DFT results

## BaV3O8 (P21/m)
r2SCAN+U results
theoretical density: 4.29 g/cm³
decomposition energy ΔEd (compound minus competing phases): -16 meV atom⁻¹

## Zr10C9 (C2/c, no. 15)
DFT (r2SCAN) results
theoretical density: 6.46 g/cm³
decomposition energy ΔEd (compound minus competing phases): 0 meV atom⁻¹
atomization energy per atom: 7.59 eV/atom
D(EF): 0.22 per eV per atom

## LaCuS2 (P2_1/c, no. 14)
DFT (r2SCAN) results
theoretical density: 5.33 g/cm³
decomposition energy ΔEd (compound minus competing phases): 12 meV atom⁻¹
atomization energy per atom: 5.13 eV/atom
experimental value: density 5.3 g/cm³ (monoclinic, single crystal, X-ray density)

## AsSe2 (C2, no. 5)
r2SCAN+rVV10 results
theoretical density: 4.87 g/cm³
decomposition energy ΔEd (compound minus competing phases): 15 meV atom⁻¹
atomization energy per atom: 2.92 eV/atom

## In2Si2O7 (P21/c)
DFT (r2SCAN) results
theoretical density: 5.06 g/cm³
decomposition energy ΔEd (compound minus competing phases): -21 meV atom⁻¹
atomization energy per atom: 5.60 eV/atom
experimental value: In2Si2O7 (C2/m): density 5112 kg/m³

## hexagonal YGaO3 (P6_3cm, no. 185)
r2SCAN+rVV10 results
theoretical density: 5.63 g/cm³
decomposition energy ΔEd (compound minus competing phases): 39 meV atom⁻¹
atomization energy per atom: 6.24 eV/atom

## MgHf4N5 (C2/m, no. 12)
DFT (r2SCAN) results
theoretical density: 11.83 g/cm³
decomposition energy ΔEd (compound minus competing phases): 33 meV atom⁻¹
atomization energy per atom: 6.97 eV/atom
D(EF): 0.22 per eV per atom

## Cs2Mg3Te4 (Ibam)
DFT (r2SCAN) results
theoretical density: 4.07 g/cm³
decomposition energy ΔEd (compound minus competing phases): -47 meV atom⁻¹
atomization energy per atom: 2.97 eV/atom

## Mg4Pt2Ag (R-3m, no. 166)
DFT (r2SCAN) results
theoretical density: 7.85 g/cm³
decomposition energy ΔEd (compound minus competing phases): 6 meV atom⁻¹
atomization energy per atom: 3.65 eV/atom
D(EF): 0.35 per eV per atom

## HfGeSe (P4/nmm, no. 129)
DFT (r2SCAN) results
theoretical density: 9.71 g/cm³
decomposition energy ΔEd (compound minus competing phases): -28 meV atom⁻¹
atomization energy per atom: 5.30 eV/atom
D(EF): 0.11 per eV per atom
experimental value: density 9.8 g/cm³ (tetragonal, X-ray density from lattice parameters)

## MgTi(BO3)2 (R-3, no. 148)
DFT (r2SCAN) results
theoretical density: 3.47 g/cm³
decomposition energy ΔEd (compound minus competing phases): 13 meV atom⁻¹
atomization energy per atom: 6.48 eV/atom

## Tm3Rh4Cd (R-3m, no. 166)
DFT (r2SCAN) results
theoretical density: 11.86 g/cm³
decomposition energy ΔEd (compound minus competing phases): 3 meV atom⁻¹
D(EF): 0.23 per eV per atom

## CuGaTeS (I2_12_12_1, no. 24)
DFT (r2SCAN) results
theoretical density: 5.35 g/cm³
atomization energy per atom: 3.45 eV/atom

## LiSbF6 (R-3)
optB86b-vdW results
theoretical density: 3.94 g/cm³
decomposition energy ΔEd (compound minus competing phases): -140 meV atom⁻¹

## Na2Zn3Al (R-3m, no. 166)
DFT (r2SCAN) results
theoretical density: 4.00 g/cm³
decomposition energy ΔEd (compound minus competing phases): 27 meV atom⁻¹
atomization energy per atom: 1.73 eV/atom
D(EF): 0.30 per eV per atom

## Ca2Pd2Al (C2/c, no. 15)
DFT (r2SCAN) results
theoretical density: 4.92 g/cm³
decomposition energy ΔEd (compound minus competing phases): -43 meV atom⁻¹
atomization energy per atom: 3.99 eV/atom
D(EF): 0.29 per eV per atom